First-principles data

We ran DFT (r2SCAN) on Mo2W7Ge (R-3m) and found that its volume per atom is 15.7 Å³/atom.
When La3Si6N11 (P4bm) is calculated with hybrid DFT (HSE06), the theoretical lowest direct bandgap is 4.28 eV.
We ran PET-MAD, by classical dynamics on ZnNa2O2 (Ibam) (element: Na, temperature: 600, vacancies: 2) and found that its log₁₀ Na-ion conductivity (or upper bound) at 600 K with 2% Na vacancies from MD with a universal interatomic potential is -0.11 S/cm and its Na diffusion activation energy E_a (2% of Na sites vacant, MD with a universal MLIP) is 0.09 eV.
When ReMgF6 (R-3) is calculated with DFT (r2SCAN), the calculated density is 5.11 g/cc, the E_hull (compound itself excluded from the hull) is -44 meV per atom and the cohesive energy per atom is 4.72 eV atom⁻¹.
When the (001) facet of SnLaKO4 (P-421m) is calculated with DFT (r2SCAN), the surface energy per unit area is 0.28 J/m^2.
When CdSbBO5 (C2/c) is calculated with DFT (r2SCAN), the magnetization M is 0.00 μB per atom.
When cubic GaN, doped with 10^16.7 cm⁻³ Mg, grown at 1050 °C with anion share 1 is calculated with HSE (33% exact exchange), the acceptor transition level relative to the VBM is 0.351 eV.
When Ir5Gd (P6/mmm) is calculated with DFT (r2SCAN), the volume per atom is 17.3 Å³/atom.